Computed values

Co(001) in Fm-3m, no. 225, 5.2 Å film by rev-vdW-DF2 -> net spin moment 1.7 Bohr magnetons per atom
nickel silicide (NiSi), (010) film, about 10 Å thick, with Co for the outermost Ni by AM05 -> net spin moment 0.0 Bohr magnetons per atom
sodium chromium sulfide (NaCr₂S₄) in P2/m, no. 10, (110) facet, 6.0 Å film by DFT (PBE) -> net spin moment 0.7 Bohr magnetons per atom
CoNi3H4 in Pm-3m by DFT (r2SCAN) -> net spin moment 0.1 Bohr magnetons per atom